Formula	Symmetry	Case	Functional	Lowest q = 0 optical phonon frequency ν_opt (minus sign if imaginary) [cm^-1]
Ir3Si2	P-3m1	-	PET-OMAD-S (machine-learned potential)	134.5
Hg4Se3S	Amm2	at 4 GPa	DFT (PBEsol)	-26.86
monoclinic Cd₃MgS₂Te₂	Pm, monoclinic	on the lattice of MgZn3S2Te2	PET-OMAD-S (machine-learned potential)	-25.90
trigonal Ga₂In₂S₃Se	P3m1, trigonal	at 1.5 GPa	r2SCAN+D3(BJ)	25.74